the elementary step HCOOH* → CHOH* + O* on Cl-covered Rh(111) with 6.0 preadsorbed Cl atoms per nm² (1.01 nm² surface supercell) was studied in rev-vdW-DF2, where its O-C separation at the saddle point for the dissociating bond equals 2.07 Å, its ν_imag of the transition state (magnitude, slab frozen) equals 289 cm^-1, its net charge on the adsorbate at the saddle point (Bader partitioning) equals -0.44 e and its ZPE correction to E_a,fwd equals -0.06 eV.

CFO(a) → CF(a) + O(a) on the Cu(111) facet was studied in rev-vdW-DF2, where its O-C separation at the saddle point for the dissociating bond equals 2.00 Å, its ν_imag of the transition state (magnitude, slab frozen) equals 408 cm^-1, its net charge on the adsorbate at the saddle point (Bader partitioning) equals -1.10 e and its ZPE correction to E_a,fwd equals -0.06 eV.

the reaction CO2* → CO* + O* on Al/Ni-terminated NiAl(110) precovered with 8.5 CO per nm² (0.94 nm² cell) was studied in rev-vdW-DF2 (remark: the surface itself rearranges), where its O-C separation at the saddle point for the dissociating bond equals 1.75 Å, its ν_imag of the transition state (magnitude, slab frozen) equals 213 cm^-1, its net charge on the adsorbate at the saddle point (Bader partitioning) equals -1.59 e and its ZPE correction to E_a,fwd equals -0.06 eV.

Within rev-vdW-DF2, HCOOH(a) → CHOH(a) + O(a) on the Ru(0001) facet is found to have an O-C separation at the saddle point for the dissociating bond of 1.77 Å, a ν_imag of the transition state (magnitude, slab frozen) of 294 cm^-1, a net charge on the adsorbate at the saddle point (Bader partitioning) of -0.64 e and a ZPE correction to E_a,fwd of -0.04 eV.

cyclopentadienyl formation on Co(0001) via cyclo[CH(O)CHCHCHCH]* → C5H5* + O* was studied in rev-vdW-DF2, where its O-C separation at the saddle point for the dissociating bond equals 1.81 Å, its ν_imag of the transition state (magnitude, slab frozen) equals 445 cm^-1, its net charge on the adsorbate at the saddle point (Bader partitioning) equals -1.11 e and its ZPE correction to E_a,fwd equals -0.04 eV.

Within rev-vdW-DF2, CO2(ads) → CO(ads) + O(ads) on NiSi(111) with mixed Ni/Si termination is found to have an O-C separation at the saddle point for the dissociating bond of 1.87 Å, a ν_imag of the transition state (magnitude, slab frozen) of 296 cm^-1, a net charge on the adsorbate at the saddle point (Bader partitioning) of -1.35 e and a ZPE correction to E_a,fwd of -0.05 eV.

Within rev-vdW-DF2, the reaction CO2* → CO* + O* on Al/Rh-terminated RhAl(110) is found to have an O-C separation at the saddle point for the dissociating bond of 1.81 Å, a ν_imag of the transition state (magnitude, slab frozen) of 336 cm^-1, a net charge on the adsorbate at the saddle point (Bader partitioning) of -1.22 e and a ZPE correction to E_a,fwd of -0.04 eV.

cyclopentadienyl formation on Mo(110) via cyclo[CH(O)CHCHCHCH]* → C5H5* + O* was studied in rev-vdW-DF2, where its O-C separation at the saddle point for the dissociating bond equals 1.68 Å, its ν_imag of the transition state (magnitude, slab frozen) equals 318 cm^-1, its net charge on the adsorbate at the saddle point (Bader partitioning) equals -1.63 e and its ZPE correction to E_a,fwd equals -0.06 eV.